Crystal & Space group & Case & Functional & Remark & Result & expt. \\
\hline
Tl₂HfBr₅I & #107 & - & M11 & - & computed band gap 8.5 eV & - \\
Ag₂ZnGeSe₃Te & #38 & - & PBEsol & - & density of states within about 0.4 eV of the Fermi level 0.286 states/eV per atom; energy relative to the Cm order 26.07 meV/atom & - \\
molybdenum cobalt nickel silicide (Mo₃Co₂NiSi₃) & #156 & -1% axial strain in the [11̄00] direction & r2SCAN & - & density of states within about 0.2 eV of the Fermi level 0.527 states/eV per atom; energy relative to the unstrained cell 0.395 meV/atom; uniaxial stress, positive in tension -1.023 GPa & - \\
magnesium nickel telluride (MgNi₂Te₃) & #182 & under biaxial strain of +1.6% in the (0001) plane & HSE06 & - & computed band gap 0.0 eV & - \\
Mg5PdIn2 & I4/mmm & +1% biaxial strain in the (001) plane & PBEsol & - & energy relative to the unstrained cell 1.264 meV/atom; mean in-plane stress, positive in tension 0.963 GPa & - \\
scandium tungsten oxide (Sc₆WO₁₂) & #148 & at 4.5 GPa & AK13 & doubtful & mean electron mass 5.85 m_e & - \\
Au2Ag2Sn & C2/c & - & PBEsol & - & volume 18 Å³/atom & - \\
intermetallic ScTaPt₄Ga₂ & #187 & - & MACE-MPA-0 (machine-learned potential) & - & energy of formation -0.8 eV/atom & - \\
intermetallic Ti₄CoAu₈Al₃ & #123 & at 8 GPa & MACE-MPA-0 (machine-learned potential) & - & volume 16 Å³/atom & - \\
BaSb₄O₆ & #123 & - & LDA & - & density of states within about 0.4 eV of the Fermi level 0.135 states/eV per atom & - \\
PtN₂O₂ & #166 & +2.4% axial strain in the [11̄00] direction & rev-vdW-DF2 & - & computed band gap 1.3 eV & - \\
titanium oxide (Ti₄O₅) & #87 & +1% axial strain in the [001] direction & GFN1-xTB (tight binding) & - & density of states within about 0.2 eV of the Fermi level 2.207 states/eV per atom; energy relative to the unstrained cell 0.228 meV/atom; uniaxial stress, positive in tension 0.940 GPa & - \\
sodium lithium strontium phosphide (Na₂Li₂SrP₂) & #166 & - & MACE-MPA-0 (machine-learned potential) & - & shear modulus (Hill average) 29.84 GPa; Young's modulus (Hill average) 72.34 GPa; elastic constant C11 93.82 GPa; elastic constant C12 27.12 GPa; elastic constant C13 18.49 GPa; elastic constant C33 67.57 GPa & - \\
Co₆SiSb & #123 & - & MVS & - & net moment 1.0 μB/atom & - \\
intermetallic Fe₃Co₂Ni & #12 & at 9 GPa & r2SCAN & - & density of states within about 0.2 eV of the Fermi level 0.734 states/eV per atom; spin polarisation near the Fermi level -66.56 %; largest spin moment on one atom 2.719 μB & - \\
Zr5BSn3 & P63/mcm & -0.5% uniaxial strain along [1-100] & PBEsol & - & volume 20 Å³/atom & - \\
manganese bismuth oxide (MnBiO₄) & #141 & ↑↓↑↓ spin order & r2SCAN0 & - & largest spin moment on one atom 1.964 μB; energy relative to the parallel start -0.298 meV per Mn atom & - \\
ZnTa2O6 & C2 & -1.2% biaxial strain in the (001) plane & PBEsol & - & computed band gap 3.9 eV & unstrained ZnTa2O6 (Pbcn): band gap 4.36 eV \\
HfMnRhCo & F-43m & - & r2SCAN & - & energy of formation -0.6 eV/atom & - \\
intermetallic RuNi₃Cu₃Al & #160 & - & SOGGA & - & computed band gap 0.0 eV & - \\
Ga8As7Sb & I-42m & - & PBEsol+D3(BJ) & doubtful: it includes the strain energy of another functional's geometry & energy of formation -0.2 eV/atom & - \\
vanadium platinum silicide (VPt₄Si₅) & #156 & +2.4% (0001) biaxial strain, out-of-plane dimension fixed & r2SCAN & - & density of states within about 0.2 eV of the Fermi level 0.342 states/eV per atom; energy relative to the unstrained cell 20.92 meV/atom; mean in-plane stress, positive in tension 8.216 GPa & - \\
FeCoAl & P63/mmc & - & WC & - & net moment 1.0 μB/atom & - \\
USbBi & #129 & under biaxial strain of +2.4% in the (001) plane & PBEsol & - & lattice constant a 4.457 Å; lattice constant c 8.527 Å; density 11.15 g/cm³; mean distance to the nearest neighbour 3.081 Å; shortest distance from Sb to its first shell of neighbours 3.046 Å; longest distance from Sb to its first shell of neighbours 3.182 Å & - \\
BaMgC₂N₄ & #166 & - & PBEsol & - & elastic constant C11 57.72 GPa; elastic constant C12 48.54 GPa; elastic constant C13 58.31 GPa; elastic constant C33 231.5 GPa; elastic constant C44 6.20 GPa & - \\
strontium aluminum oxide (Sr₂Al₂O₅) & #123 & - & LDA & - & mean electron mass 0.44 m_e & - \\
ordered Hf₀.₂₅Zr₀.₇₅S₂ & #12 & sheared by +3.6% between the [010] and [100] axes & HSE06@PBE & - & computed smallest direct gap 1.946 eV & - \\
V4N & Pm-3m & -0.5% biaxial strain in the (110) plane & HSE06 & - & density of states within about 0.2 eV of the Fermi level 0.582 states/eV per atom; energy relative to the unstrained cell -6.034 meV/atom; mean in-plane stress, positive in tension 7.802 GPa & - \\
magnesium molybdenum fluoride (MgMoF₆) & #194 & - & r2SCAN & - & density of states within about 0.4 eV of the Fermi level 0.294 states/eV per atom; spin polarisation near the Fermi level 98.29 %; largest spin moment on one atom 1.687 μB & - \\
Ru4PtNi & Cm & Cm order with 50% unlike pairs & PBEsol & - & bulk modulus 316 GPa & - \\
vanadium nitride (V₄N₃) & #139 & - & MS-B86bl & - & volume 9 Å³/atom & - \\
zirconium cobalt antimonide (ZrCo₂Sb₂) & #164 & - & PBEsol & - & volume 18 Å³/atom & - \\